Simulation summary

OH-terminated amorphous Al<sub>2</sub>O<sub>3</sub> (7.2 OH nm⁻²), Si atom (bonded to 2 H and 2 Cl, and to O of the surface) of intact adsorbed SiH2Cl2, surface concentration Γ = 0.90 nm⁻² by HSE06 ΔSCF on r2SCAN+rVV10 geometries (remark: not checked against measurements; one small patch, and a learned potential made the glass; the surface is metastable, as it has a lower form; a bond of the surface opens) => E<sub>B</sub>(Si 2p3/2) − E<sub>B</sub>(Si 2p3/2, Si bonded to 2 H and 2 Cl in SiH<sub>2</sub>Cl<sub>2</sub> gas) -1.45 eV
Ru(0001) with a quarter monolayer of atomic oxygen adsorbed at hcp hollows in a (2×2) arrangement, Si atom (bonded to 4 C) of intact adsorbed SiMe4, surface concentration Γ = 0.99 nm⁻² by RPBE ΔSCF on r2SCAN+rVV10 geometries (remark: not checked against measurements; the hole is probably overscreened in this small cell) => core-level Si 2p3/2 binding-energy shift (relative to Si bonded to 4 C in gaseous SiMe4, after adding the adsorbate-free surface's work function) -0.57 eV
OH-terminated amorphous SiO<sub>2</sub> (4.1 OH nm⁻²), Si atom (in SiH3; bonded to 3 H, and to O of the surface) of the adsorbed product of the step O-H* + Si2H6 → O-SiH3* + SiH4, surface concentration Γ = 0.69 nm⁻² by HSE06 ΔSCF on r2SCAN+rVV10 geometries (remark: not checked against measurements; one small patch, and a learned potential made the glass; the surface is metastable, as it has a lower form; the product may have lower forms) => Si 2p3/2 binding energy shift relative to Si bonded to 3 H and Si in gas-phase Si<sub>2</sub>H<sub>6</sub> 0.79 eV